First-principles data

crystal  symmetry  method  result
Sr3Fe2O5  Immm  r²SCAN+U  heat of formation -2.46 eV per atom
TiGe2O6  P42/mnm  HSE06, on the structure from r²SCANh  ε∞ (HSE06) 4.54
Hf6NiSb2  P-62m  phonons alone in PBEsol, at 300 K, with spin-orbit coupling  ρph(300 K) with SOC 45.50 uOhm cm; electron λ_mfp (300 K, with SOC) 4.2 nm
In4BiSb3  P-43m  r²SCAN+rVV10  net magnetic moment μ 0.00 μB per atom